First-principles data

HSE06 at r²SCAN's lattice predicts that substitutional Ti on the Hf site paired with substitutional S on the O site in m-HfO₂ (charge state +4, 3-fold coordinated O site, C1 symmetry) has an interatomic distance d_S–O from the defect S, averaged over 2 adjacent O atoms of 1.569 Å.